r²SCAN gives Ni2CuGa (P4/mmm, No. 123) (fixed Pt2CuGa cell) (remark: without LO-TO splitting) a maximum zone-center phonon frequency (no LO-TO splitting) of 156 cm^-1. PBEsol predicts that LaPtSi3 (I4mm) has a formation energy of -0.92 eV/atom. r²SCAN+rVV10 gives SrNi2F6 (P-31m, No. 162) a formation energy of -2.92 eV/atom. HISS+SOC predicts that Ta5W3N8 (C2/m, No. 12) has a density of states within about 0.4 eV of the Fermi energy of 0.280 states/eV per atom and an alloy formation enthalpy from the P63mc parent compounds WN and TaN of -10.65 meV per atom. PBEsol gives TiRuRhAl (F-43m, No. 216) a V/N of 13.6 Å³/atom. PBEsol gives TaVSn2 (Imm2) a polycrystalline longitudinal sound velocity of 4.889 km/s, a transverse wave speed cT in a polycrystalline solid of 2.769 km/s and a Debye temperature ΘD from the average sound velocity of 332.0 K. PBEsol gives ZrTiSi (P4/nmm, No. 129) a C33 of 300.3 GPa, a C44 of 88.49 GPa, an isotropically averaged Drude plasma energy of 3.717 eV, a ħω_p,ab of 4.088 eV, an unscreened plasma frequency along c of 2.830 eV and an orientationally averaged ρλ figure of merit of 12.00 10⁻¹⁶ Ω m². r²SCAN50 gives Pb2O3 (P21/c) (at 4 GPa) a theoretical direct band gap of 4.732 eV. rev-vdW-DF2 predicts that Ta2P3 (P-6m2, No. 187) has a density of states within about 0.2 eV of the Fermi energy of 0.571 states/eV per atom. PBEsol predicts that Na3Sr3Zn3BiAs2 (Imm2, No. 44) has a transverse wave speed cT in a polycrystalline solid of 1.957 km/s and a Debye temperature ΘD from the average sound velocity of 219.8 K. RPA@r²SCAN predicts that cubic gallium nitride has an energy relative to wurtzite of 5.21 meV per atom. AM05+SOC gives NbNiCu (I4mm, No. 107) a theoretical VBM–CBM gap of 0.00 eV. HSE06 predicts that ordered Hg0.5Zn0.5Se0.5S0.5 (Cc, No. 9) (+2.4% [010] uniaxial strain) has an a of 8.237 Å, a lattice constant b of 8.427 Å, a cell parameter along the c axis of 6.967 Å, a mass per unit volume of 6.382 g/cm³, a mean nearest-neighbour distance of 2.441 Å and a shortest center-to-vertex distance in the Hg coordination polyhedron of 2.575 Å. MACE-MPA-0+D3(BJ) (machine-learned potential) predicts that CaHfN2 (I-42d, No. 122) (remark: doubtful: it relaxed to a cell whose proportions differ from the given one's by over 8%) has a lowest zone-centre optic mode frequency (negative when imaginary) of 145.0 cm^-1. vdW-DF-cx gives Mn2IrB2 (Cmmm, No. 65) a net magnetic moment μ of 1.04 μ_B/atom. r²SCAN predicts that Cu2CdHfSe2Te2 (Fmm2, No. 42) (biaxially strained by +0.5% in the (001) plane) has an E(ε) − E(0) of 0.231 meV per atom and an avg. in-plane stress (+ = tension) of 0.273 GPa. r²SCAN+D4 predicts that In3Al2P4As (R3m) has a theoretical VBM–CBM gap of 1.64 eV. HSE06+D3 gives Se2S (C2, No. 5) (under biaxial strain of +1% in the (010) plane, other dimensions fixed) (remark: without LO-TO splitting) a maximum zone-center phonon frequency (no LO-TO splitting) of 369 cm^-1. PET-OMat-S (machine-learned potential) predicts that Mg3Y3RhSi2 (P-62m, No. 189) (remark: without LO-TO splitting) has a maximum zone-center phonon frequency (no LO-TO splitting) of 297 cm^-1. PET-OMAD-S+D3(BJ) (machine-learned potential) predicts that ordered InAs0.8Sb0.2 (I-4m2, No. 119) (remark: without LO-TO splitting) has a maximum zone-center phonon frequency (no LO-TO splitting) of 225 cm^-1. WC predicts that RbTcF6 (Fm-3m) (+3% biaxial strain in the (110) plane) has an E(ε) − E(0) of 2.549 meV per atom and an avg. in-plane stress (+ = tension) of 0.471 GPa. r²SCAN+SOC gives WMoRuPt (Pmmm, No. 47) a V/N of 14.9 Å³/atom. LDA predicts that SnGe5Si2 (Cmm2) has a density of states within about 0.2 eV of the Fermi energy of 0.030 states/eV per atom. PBEsol predicts that Ba2CoAuN (P4/mmm, No. 123) has a C33 of 252.5 GPa, a C44 of 20.03 GPa, a Hill-averaged Poisson ratio of 0.301, a polycrystalline longitudinal sound velocity of 3.729 km/s, a transverse wave speed cT in a polycrystalline solid of 1.991 km/s and a Debye temperature ΘD from the average sound velocity of 234.6 K. r²SCAN gives LaCd5 (P6/mmm, No. 191) a density of states within about 0.2 eV of the Fermi energy of 0.416 states/eV per atom, an isotropically averaged Drude plasma energy of 4.083 eV, a ħω_p,ab of 3.780 eV, an unscreened plasma frequency along c of 4.629 eV, an orientationally averaged ρλ figure of merit of 19.53 10⁻¹⁶ Ω m² and a resistivity–mean free path product in the basal plane of 21.67 10⁻¹⁶ Ω m². HSE06 predicts that SiMoO5 (C2/c, No. 15) has a formation energy of -2.20 eV/atom. PBEsol gives CaCrMnP2 (I-4m2) a density of states within about 0.2 eV of the Fermi energy of 0.576 states/eV per atom, a spin polarization near the Fermi level of -2.19 % and a largest atomic spin magnetic moment of 1.638 μ_B. PBEsol gives Ta6O (C2/m, No. 12) a density of states within about 0.2 eV of the Fermi energy of 0.520 states/eV per atom. r²SCAN gives ordered PbS0.25Se0.5Te0.25 (Cmmm, No. 65) a formation energy of -0.63 eV/atom. r²SCAN predicts that NaAg4Br5 (I4/mmm, No. 139) (biaxially strained by +0.8% in the (001) plane) has a theoretical VBM–CBM gap of 1.54 eV. MACE-MPA-0 (machine-learned potential) gives Ta2W3Ge (R-3m, No. 166) (remark: without LO-TO splitting) a maximum zone-center phonon frequency (no LO-TO splitting) of 253 cm^-1. r²SCAN-L gives CdZn4Se2Te3 (R3m) (+2% uniaxial strain along [1-100], other dimensions held) a theoretical direct band gap of 0.493 eV.